First-principles data

[r2SCAN+rVV10] K2SeS2 (space group Cmc21): E_form = -0.97 eV per atom
[r2SCAN] Mg3PdCu (space group Cmcm): E_form = -0.33 eV per atom